a BaSr2MgSi2O8(01-11) slab in No. 164 (atoms: as cut) was studied in band alignment in G0W0 (on r²SCAN's bands), where its ionization energy (G0W0) equals 3.86 eV and its G0W0 electron affinity equals -4.08 eV.